Crystal & Symmetry & Case & Functional & Remark & Result \\
\hline
yttrium sesquioxide & R3 & - & DD-r2SCANH with spin-orbit coupling & - & E$_g$^dir − E$_g$ (DD-r2SCANH) 0.00 eV \\
FeNi$_2$O$_3$ & C2/c & - & r2SCAN+U & - & highest magnetic moment on any atom 3.39 μ_B; saturation magnetisation μ_0M_s 0.00 T; energy change from FM to the most stable non-FM ordering -78.2 meV per magnetic atom \\
SrZnAl2S5 & C222 & - & DFT-r2SCAN & - & net magnetization 0.0 μB per atom \\
RuAlSr$_2$O$_6$ & Fm$\bar{3}$m & (110) slab & DFT-r2SCAN & - & surface formation energy 1.5 J m-2 \\
ZnSr$_2$SiS$_5$ & P2$_1$/c & - & DFT-r2SCAN & - & D$_{calc}$ 3.34 g cm⁻³; decomposition energy (negative if stable) 91 meV/atom; cohesion energy 4.27 eV atom⁻¹ \\
Ni$_2$Ge$_3$O$_{12}$C$_2$ & C2/m & - & r2SCAN+U & - & heat of formation -1.5 eV atom⁻¹ \\
WSi2 & Pnma & (102) surface & DFT-r2SCAN & - & surface formation energy 2.3 J m-2 \\
V$_2$FeN$_3$ & P$\bar{6}$m2 & - & DFT-PBEsol & - & net magnetization 0.0 μB per atom \\
P$_8$O$_{17}$ & P2$_1$/m & - & r2SCAN+rVV10 & - & net magnetization 0.0 μB per atom \\
FeNiSe$_4$ & P2/m & - & DFT-r2SCAN & - & calculated band gap E$_g$ 0.1 eV \\
ordered Ba$_{0.25}$Sr$_{1.75}$TiTcO$_6$ & P4/mmm & - & DFT-r2SCAN & - & B$_0$ 190 GPa \\
Cu$_2$Ge$_2$Te$_3$ & P$\bar{1}$ & - & r2SCAN+rVV10 & - & heat of formation -0.1 eV atom⁻¹ \\
MoSr$_2$BaSe$_6$ & P1 & - & DFT-r2SCAN & - & cell volume per atom 29 Å³ per atom \\
EuNi$_{3}$N$_{3}$ & R$\bar{3}$ & - & DFT-r2SCAN & - & cell volume per atom 13 Å³ per atom \\
MoBa$_2$N$_3$ & Cmce & - & DFT-r2SCAN & - & B$_0$ 71 GPa \\
cobalt monoarsenide & P4/nmm & - & r2SCAN+rVV10 & - & net magnetization 0.0 μB per atom \\
Al$_2$MgTeSe$_3$ & P1 & - & r2SCAN+rVV10 & - & net magnetization 0.0 μB per atom \\
AuCuGeSe$_3$ & Pca2$_1$ & - & r2SCAN+rVV10 & - & calculated band gap E$_g$ 0.7 eV \\
divanadium trisulfide & C2/c & - & DFT-r2SCAN & - & highest magnetic moment on any atom 1.78 μ_B; saturation magnetisation μ_0M_s 0.54 T; Fermi-level spin polarization magnitude 100 %; energy change from FM to the most stable non-FM ordering 38 meV per magnetic atom \\
Fe$_2$NaO$_5$ & Cmcm & - & DFT-r2SCAN & - & shear modulus G 51 GPa; tensile modulus 127 GPa \\
NbNF2 & Pna21 & - & r2SCAN+rVV10 & - & net magnetization 0.0 μB per atom \\
BiSnZnCdSbTe & P3m1 & (11$\bar{2}$0) slab & r2SCAN+rVV10 & - & surface formation energy 0.5 J m-2 \\
Ta$_2$Hf$_2$B$_2$C$_3$ & P$\bar{3}$m1 & (01$\bar{1}$3) slab & DFT-r2SCAN & - & work function 3.7 eV \\
Sb2Po2Te & P-3m1 & - & G₀W₀@HSE06 with spin-orbit coupling & - & signed inversion gap at the G0W0 level (negative when bands are inverted) -0.67 eV; G₀W₀ margin of the topological class 0.51 eV; persistent inversion energy in the single-shot GW approximation -0.51 eV \\
TiZrO$_3$ & Pbca & - & r2SCAN+U & - & heat of formation -3.3 eV atom⁻¹ \\
hafnium(IV) sulfide & R$\bar{3}$m & - & r2SCAN+rVV10 & - & net magnetization 0.0 μB per atom \\
Mo$_6$Al$_4$O$_{15}$ & R$\bar{3}$c & - & r2SCAN+U & - & highest magnetic moment on any atom 1.69 μ_B; saturation magnetisation μ_0M_s 0.00 T; energy change from FM to the most stable non-FM ordering -404 meV per magnetic atom \\
MoV$_2$ScMgN$_5$ & P6$_3$mc & - & DFT-PBEsol & - & cell volume per atom 9 Å³ per atom \\
Mn3ReN4 & P-43m & - & DFT-r2SCAN & - & D$_{calc}$ 7.02 g cm⁻³; decomposition energy (negative if stable) 36 meV/atom; cohesion energy 4.97 eV atom⁻¹; electronic density of states at the Fermi level N(E$_F$) 0.28 per eV per atom \\
CuCo$_3$La$_2$Ge$_4$ & P$\bar{4}$m2 & - & DFT-r2SCAN & - & shear modulus G 65 GPa; tensile modulus 162 GPa \\
Ti2MnNiSi2 & P21/m & - & r2SCAN+rVV10 & - & heat of formation -0.8 eV atom⁻¹ \\
V$_2$HfO$_5$ & C2/c & - & r2SCAN+U & the magnetic order is undecided & highest magnetic moment on any atom 1.48 μ_B; saturation magnetisation μ_0M_s 0.51 T; energy change from FM to the most stable non-FM ordering 0.0 meV per magnetic atom \\